Simulation summary

Calculations on N₂VY (P6₃/mmc, No. 194) with r²SCAN shifted to the HSE06 gap yield a static refractive index n(0) of 4.42, a high-frequency relative permittivity of 19.5, a n(589 nm) of 4.11, a double refraction at long wavelengths of 0.982, an optical birefringence at 589 nm of 0.662 and a direct absorption onset at α = 1 μm⁻¹ of 0.87 eV.

With r²SCAN+rVV10 shifted to the HSE06 gap, we obtain for C₂₂H₃₆CoN₆O₁₂ (P-1, No. 2) a static refractive index n(0) of 1.63, a high-frequency relative permittivity of 2.65, a n(589 nm) of 1.65, a double refraction at long wavelengths of 0.244, an optical birefringence at 589 nm of 0.264 and a νd of 45.

Calculations on CdRb₂SnTe₄ (I-42m, No. 121) with r²SCAN+rVV10 shifted to the HSE06 gap yield a static refractive index n(0) of 2.60, a high-frequency relative permittivity of 6.75, a n(589 nm) of 3.04, a double refraction at long wavelengths of 0.294, an optical birefringence at 589 nm of 0.401 and a direct absorption onset at α = 1 μm⁻¹ of 2.23 eV.

With r²SCAN+rVV10 shifted to the HSE06 gap, we obtain for Cs2Bi2PaTe6 (C2/m) a static refractive index n(0) of 2.64, a high-frequency relative permittivity of 6.97, a n(589 nm) of 2.88, a double refraction at long wavelengths of 0.290, an optical birefringence at 589 nm of 0.417 and a direct absorption onset at α = 1 μm⁻¹ of 3.48 eV.

Calculations on portlandite (calcium hydroxide) with r²SCAN+rVV10 shifted to the HSE06 gap yield a static refractive index n(0) of 1.59, a high-frequency relative permittivity of 2.51, a n(589 nm) of 1.60, a double refraction at long wavelengths of 0.015, an optical birefringence at 589 nm of 0.021 and a νd of 59. In the lab, it shows a refractive index of 1.57 and a size of the birefringence of 0.029 (portlandite, optically negative).

Calculations on BaCaNb₄O₁₂ (P4/mmm, No. 123) with r²SCAN shifted to the HSE06 gap yield a static refractive index n(0) of 2.26, a high-frequency relative permittivity of 5.13, a n(589 nm) of 2.38, a double refraction at long wavelengths of 0.001, an optical birefringence at 589 nm of 0.001 and a νd of 14.

With r²SCAN shifted to the HSE06 gap, we obtain for Cl₁₂Mg₇S (R-3, No. 148) a static refractive index n(0) of 1.75, a high-frequency relative permittivity of 3.07, a n(589 nm) of 1.78, a double refraction at long wavelengths of 0.003, an optical birefringence at 589 nm of 0.003 and a νd of 45.

With r²SCAN+rVV10 shifted to the HSE06 gap, we obtain for LuNaP₂Se₆ (P-31c, No. 163) a static refractive index n(0) of 2.50, a high-frequency relative permittivity of 6.26, a n(589 nm) of 2.68, a double refraction at long wavelengths of 0.245, an optical birefringence at 589 nm of 0.299 and a νd of 11.

Calculations on NbO₅RbSr₂ (Immm, No. 71) with r²SCAN shifted to the HSE06 gap yield a static refractive index n(0) of 1.94, a high-frequency relative permittivity of 3.76, a n(589 nm) of 1.99, a double refraction at long wavelengths of 0.075, an optical birefringence at 589 nm of 0.081 and a νd of 28.

With r²SCAN+rVV10 shifted to the HSE06 gap, we obtain for Ag₃Cl₆Lu (R-3, No. 148) a static refractive index n(0) of 1.90, a high-frequency relative permittivity of 3.63, a n(589 nm) of 1.94, a double refraction at long wavelengths of 0.017, an optical birefringence at 589 nm of 0.019 and a νd of 34.

Calculations on CoIrLi₂Sn₂Zr₂ (P-4m2, No. 115) with r²SCAN shifted to the HSE06 gap yield a static refractive index n(0) of 4.04, a high-frequency relative permittivity of 16.3, a n(589 nm) of 5.57, a double refraction at long wavelengths of 0.019, an optical birefringence at 589 nm of 0.028 and a direct absorption onset at α = 1 μm⁻¹ of 1.96 eV.

With r²SCAN shifted to the HSE06 gap, we obtain for Sr3Th2NpN6 (C2/m) a static refractive index n(0) of 2.67, a high-frequency relative permittivity of 7.11, a n(589 nm) of 2.56, a double refraction at long wavelengths of 0.190, an optical birefringence at 589 nm of 0.111 and a direct absorption onset at α = 1 μm⁻¹ of 1.28 eV.

Calculations on Cs3NaNp2O9 (P-3m1) with r²SCAN shifted to the HSE06 gap+SOC yield a static refractive index n(0) of 2.08, a high-frequency relative permittivity of 4.32, a n(589 nm) of 2.19, a double refraction at long wavelengths of 0.000, an optical birefringence at 589 nm of 0.002 and a direct absorption onset at α = 1 μm⁻¹ of 2.51 eV.

Calculations on RbSrMnCl5 (C2/c) with r²SCAN+U+rVV10 shifted to the HSE06 gap yield a static refractive index n(0) of 1.60, a high-frequency relative permittivity of 2.57, a n(589 nm) of 1.62, a double refraction at long wavelengths of 0.017, an optical birefringence at 589 nm of 0.018 and a νd of 45.

Calculations on Br₉K₃Mn₂Sn (P-3m1, No. 164) with r²SCAN+U+rVV10 shifted to the HSE06 gap yield a static refractive index n(0) of 1.94, a high-frequency relative permittivity of 3.78, a n(589 nm) of 2.04, a double refraction at long wavelengths of 0.027, an optical birefringence at 589 nm of 0.030 and a νd of 13.

Calculations on KAlF4 (P4/mbm) with r²SCAN shifted to the HSE06 gap yield a static refractive index n(0) of 1.38, a high-frequency relative permittivity of 1.92, a n(589 nm) of 1.39, a double refraction at long wavelengths of 0.007, an optical birefringence at 589 nm of 0.007 and a νd of 140.